- OH-functionalized amorphous SiO2 at 4.1 OH/nm², etch step (*O)3SiF + SF4(g) → (*O)2SiF2 + *OSF3 (SF4 breaking the Si-O back bond), at the Si atom initially bonded to one F (1.58 Å) and three O (1.60, 1.61, 1.63 Å), 1.60 Å bond cleaved, 1.45 nm² surface cell: transition-state theory on rev-vdW-DF2//r²SCAN+rVV10 (remark: r2SCAN+rVV10 missed its lab check on barriers; one patch of a glass that a learned potential made; one site of one small amorphous model; the reference surface relaxed to a lower form; the surface is metastable, as it has a lower form) log₁₀ of the barrier-crossing rate (s⁻¹ per free site) from the gas phase at 25 °C and 1 Torr -7.7, log₁₀ of the barrier-crossing rate (s⁻¹ per free site) from the gas phase at 250 °C and 1 Torr -4.2, log₁₀ of the barrier-crossing rate (s⁻¹ per free site) from the gas phase at 600 °C and 1 Torr -2.1, log10 of the forward rate constant (s⁻¹) at 25 °C, starting from the adsorbed reactant -3.9, log10 of the forward rate constant (s⁻¹) at 250 °C, starting from the adsorbed reactant 2.7, log10 of the forward rate constant (s⁻¹) at 600 °C, starting from the adsorbed reactant 6.2
- (100) silicon with a 2×1 dimer reconstruction and every dimer atom singly Cl-terminated, etch step (*Si)2(*SiCl)SiCl + H2O(g) → (*Si)2SiCl(OH) + *SiHCl (H2O breaking the Si-Si dimer bond), periodic slab with a lateral area of 1.18 nm²: transition-state theory on r²SCAN+rVV10 (remark: this method missed its lab check on barriers) log₁₀ of the barrier-crossing rate (s⁻¹ per free site) from the gas phase at 25 °C and 1 Torr -16.7, log₁₀ of the barrier-crossing rate (s⁻¹ per free site) from the gas phase at 250 °C and 1 Torr -8.6, log₁₀ of the barrier-crossing rate (s⁻¹ per free site) from the gas phase at 600 °C and 1 Torr -4.2, log10 of the forward rate constant (s⁻¹) at 25 °C, starting from the adsorbed reactant -8.9